First-principles data

Al(N(CH3)2)3 adsorbed on Al-terminated θ-CuAl2(001) by rev-vdW-DF2 (remark: this method missed its lab check on binding energies) -> ΔG_ads (harmonic approximation, 200 °C, 10 Pa) -1.16 eV, ΔG_ads (harmonic approximation, 300 °C, 10 Pa) -0.86 eV, ΔG_ads (harmonic approximation, 400 °C, 10 Pa) -0.55 eV
SiH₃CH₃ on the Si-terminated (111) surface of CoSi₂ by rev-vdW-DF2 (remark: this method missed its lab check on binding energies) -> ΔG_ads (harmonic approximation, 200 °C, 10 Pa) 0.77 eV, ΔG_ads (harmonic approximation, 300 °C, 10 Pa) 0.97 eV, ΔG_ads (harmonic approximation, 400 °C, 10 Pa) 1.17 eV
atomic I adsorbed on Si-terminated PtSi(011) (axes b < a < c) by r2SCAN+rVV10//rev-vdW-DF2 (remark: the same calculation in rev-vdW-DF2 missed its lab check on binding energies) -> ΔG_ads (harmonic approximation, 200 °C, 10 Pa) -1.89 eV, ΔG_ads (harmonic approximation, 300 °C, 10 Pa) -1.69 eV, ΔG_ads (harmonic approximation, 400 °C, 10 Pa) -1.49 eV
C₂H₄ adsorbed on the Si-terminated (101̄1) surface of hexagonal MoSi₂ by optB88-vdW//rev-vdW-DF2 (remark: the same calculation in rev-vdW-DF2 missed its lab check on binding energies) -> ΔG_ads (harmonic approximation, 200 °C, 10 Pa) -0.12 eV, ΔG_ads (harmonic approximation, 300 °C, 10 Pa) 0.14 eV, ΔG_ads (harmonic approximation, 400 °C, 10 Pa) 0.39 eV
IrO₂ on Ir(211) by optB88-vdW//rev-vdW-DF2 (remark: the same calculation in rev-vdW-DF2 missed its lab check on binding energies) -> ΔG_ads (harmonic approximation, 200 °C, 10 Pa) -3.77 eV, ΔG_ads (harmonic approximation, 300 °C, 10 Pa) -3.48 eV, ΔG_ads (harmonic approximation, 400 °C, 10 Pa) -3.19 eV
Si₃H₈ on the Si-terminated (101̄2) surface of NbSi₂ by r2SCAN+rVV10//rev-vdW-DF2 (remark: the same calculation in rev-vdW-DF2 missed its lab check on binding energies; some starts fell apart, so it may be short-lived) -> ΔG_ads (harmonic approximation, 200 °C, 10 Pa) -0.19 eV, ΔG_ads (harmonic approximation, 300 °C, 10 Pa) 0.12 eV, ΔG_ads (harmonic approximation, 400 °C, 10 Pa) 0.42 eV
CH₃CCC(CH₃)O on Al/Rh-terminated RhAl(110) by r2SCAN+rVV10//rev-vdW-DF2 (remark: the same calculation in rev-vdW-DF2 missed its lab check on binding energies) -> ΔG_ads (harmonic approximation, 200 °C, 10 Pa) -1.52 eV, ΔG_ads (harmonic approximation, 300 °C, 10 Pa) -1.20 eV, ΔG_ads (harmonic approximation, 400 °C, 10 Pa) -0.89 eV
SiI3CH3 adsorbed on Si-terminated C49-TiSi2(021) (axes a < c < b) by r2SCAN+rVV10//rev-vdW-DF2 (remark: the same calculation in rev-vdW-DF2 missed its lab check on binding energies) -> ΔG_ads (harmonic approximation, 200 °C, 10 Pa) 0.82 eV, ΔG_ads (harmonic approximation, 300 °C, 10 Pa) 1.09 eV, ΔG_ads (harmonic approximation, 400 °C, 10 Pa) 1.35 eV
CH3CHO adsorbed on Ru(0001) by rev-vdW-DF2 (remark: this method missed its lab check on binding energies) -> ΔG_ads (harmonic approximation, 200 °C, 10 Pa) 0.12 eV, ΔG_ads (harmonic approximation, 300 °C, 10 Pa) 0.40 eV, ΔG_ads (harmonic approximation, 400 °C, 10 Pa) 0.67 eV
SiBr₃I on the Si-terminated (110) surface of Mo₃Si by optB88-vdW//rev-vdW-DF2 (remark: the same calculation in rev-vdW-DF2 missed its lab check on binding energies) -> ΔG_ads (harmonic approximation, 200 °C, 10 Pa) 0.37 eV, ΔG_ads (harmonic approximation, 300 °C, 10 Pa) 0.63 eV, ΔG_ads (harmonic approximation, 400 °C, 10 Pa) 0.89 eV
MoO2Br2 adsorbed on Mo(321) by r2SCAN+rVV10//rev-vdW-DF2 (remark: the same calculation in rev-vdW-DF2 missed its lab check on binding energies; some starts fell apart, so it may be short-lived) -> ΔG_ads (harmonic approximation, 200 °C, 10 Pa) -5.73 eV, ΔG_ads (harmonic approximation, 300 °C, 10 Pa) -5.44 eV, ΔG_ads (harmonic approximation, 400 °C, 10 Pa) -5.15 eV
CH3CH2CH2CH3 adsorbed on Ni/Si-terminated NiSi(111) by optB88-vdW//rev-vdW-DF2 (remark: the same calculation in rev-vdW-DF2 missed its lab check on binding energies) -> ΔG_ads (harmonic approximation, 200 °C, 10 Pa) 0.59 eV, ΔG_ads (harmonic approximation, 300 °C, 10 Pa) 0.81 eV, ΔG_ads (harmonic approximation, 400 °C, 10 Pa) 1.03 eV
Al(N(CH₃)₂)2Cl adsorbed on the Al-terminated γ-TiAl(110) surface by r2SCAN+rVV10//rev-vdW-DF2 (remark: the same calculation in rev-vdW-DF2 missed its lab check on binding energies; the slab's lower magnetic state isn't used) -> ΔG_ads (harmonic approximation, 200 °C, 10 Pa) -1.45 eV, ΔG_ads (harmonic approximation, 300 °C, 10 Pa) -1.14 eV, ΔG_ads (harmonic approximation, 400 °C, 10 Pa) -0.82 eV
CuF adsorbed on Cu(111) by optB88-vdW//rev-vdW-DF2 (remark: the same calculation in rev-vdW-DF2 missed its lab check on binding energies) -> ΔG_ads (harmonic approximation, 200 °C, 10 Pa) -1.28 eV, ΔG_ads (harmonic approximation, 300 °C, 10 Pa) -1.04 eV, ΔG_ads (harmonic approximation, 400 °C, 10 Pa) -0.81 eV
SiH4 adsorbed on Si-terminated ZrSi2(021) (axes c < a < b) by r2SCAN+rVV10//rev-vdW-DF2 (remark: the same calculation in rev-vdW-DF2 missed its lab check on binding energies) -> ΔG_ads (harmonic approximation, 200 °C, 10 Pa) 0.70 eV, ΔG_ads (harmonic approximation, 300 °C, 10 Pa) 0.91 eV, ΔG_ads (harmonic approximation, 400 °C, 10 Pa) 1.11 eV
Ni(CH₂CHCH₂)₂ on the Si-terminated (111) surface of NiSi₂ by RPBE//rev-vdW-DF2 (remark: the same calculation in rev-vdW-DF2 missed its lab check on binding energies) -> ΔG_ads (harmonic approximation, 200 °C, 10 Pa) -0.11 eV, ΔG_ads (harmonic approximation, 300 °C, 10 Pa) 0.18 eV, ΔG_ads (harmonic approximation, 400 °C, 10 Pa) 0.46 eV
CoI₂ on Co(0001) by RPBE//rev-vdW-DF2 (remark: the same calculation in rev-vdW-DF2 missed its lab check on binding energies) -> ΔG_ads (harmonic approximation, 200 °C, 10 Pa) -1.16 eV, ΔG_ads (harmonic approximation, 300 °C, 10 Pa) -0.89 eV, ΔG_ads (harmonic approximation, 400 °C, 10 Pa) -0.62 eV
AlH(N(CH3)2)2 adsorbed on Al-terminated RuAl(100) by optB88-vdW//rev-vdW-DF2 (remark: the same calculation in rev-vdW-DF2 missed its lab check on binding energies) -> ΔG_ads (harmonic approximation, 200 °C, 10 Pa) -1.75 eV, ΔG_ads (harmonic approximation, 300 °C, 10 Pa) -1.43 eV, ΔG_ads (harmonic approximation, 400 °C, 10 Pa) -1.11 eV
Ta(N(CH3)2)5 adsorbed on N-terminated ε-TaN(10-11) by optB88-vdW//rev-vdW-DF2 (remark: the same calculation in rev-vdW-DF2 missed its lab check on binding energies; some starts fell apart, so it may be short-lived) -> ΔG_ads (harmonic approximation, 200 °C, 10 Pa) -0.93 eV, ΔG_ads (harmonic approximation, 300 °C, 10 Pa) -0.53 eV, ΔG_ads (harmonic approximation, 400 °C, 10 Pa) -0.15 eV
Hdmap adsorbed on Ni-terminated δ-Ni2Si(100) (axes b < a < c), Hdmap: 1-dimethylamino-2-propanol by optB88-vdW//rev-vdW-DF2 (remark: the same calculation in rev-vdW-DF2 missed its lab check on binding energies) -> ΔG_ads (harmonic approximation, 200 °C, 10 Pa) -0.37 eV, ΔG_ads (harmonic approximation, 300 °C, 10 Pa) -0.08 eV, ΔG_ads (harmonic approximation, 400 °C, 10 Pa) 0.21 eV
Ni(CO)₄ on Al/Ni-terminated NiAl(110) by optB88-vdW//rev-vdW-DF2 (remark: the same calculation in rev-vdW-DF2 missed its lab check on binding energies) -> ΔG_ads (harmonic approximation, 200 °C, 10 Pa) 0.72 eV, ΔG_ads (harmonic approximation, 300 °C, 10 Pa) 0.98 eV, ΔG_ads (harmonic approximation, 400 °C, 10 Pa) 1.23 eV
Al(CH3CH(CH2)CH3)3 adsorbed on Al/Sc-terminated Al3Sc(111) by r2SCAN+rVV10//rev-vdW-DF2 (remark: the same calculation in rev-vdW-DF2 missed its lab check on binding energies) -> ΔG_ads (harmonic approximation, 200 °C, 10 Pa) -0.13 eV, ΔG_ads (harmonic approximation, 300 °C, 10 Pa) 0.17 eV, ΔG_ads (harmonic approximation, 400 °C, 10 Pa) 0.47 eV
WI₄ on W(110) by rev-vdW-DF2 (remark: this method missed its lab check on binding energies; some starts fell apart, so it may be short-lived) -> ΔG_ads (harmonic approximation, 200 °C, 10 Pa) -5.75 eV, ΔG_ads (harmonic approximation, 300 °C, 10 Pa) -5.45 eV, ΔG_ads (harmonic approximation, 400 °C, 10 Pa) -5.16 eV
SiCl₂ on Rh(111) by RPBE//rev-vdW-DF2 (remark: the same calculation in rev-vdW-DF2 missed its lab check on binding energies) -> ΔG_ads (harmonic approximation, 200 °C, 10 Pa) -1.22 eV, ΔG_ads (harmonic approximation, 300 °C, 10 Pa) -0.96 eV, ΔG_ads (harmonic approximation, 400 °C, 10 Pa) -0.71 eV